Simulation summary

alpha-rubidium telluride; r²SCAN+rVV10; mean phonon frequency ⟨ω⟩ for Rb atoms: 66 cm⁻¹; mean phonon frequency ⟨ω⟩ for Te atoms: 67 cm⁻¹
KNd2NbO6 (C2/m, #12); r²SCAN; mean phonon frequency ⟨ω⟩ for K atoms: 151 cm⁻¹; mean phonon frequency ⟨ω⟩ for Nd atoms: 141 cm⁻¹; mean phonon frequency ⟨ω⟩ for Nb atoms: 274 cm⁻¹; mean phonon frequency ⟨ω⟩ for O atoms: 407 cm⁻¹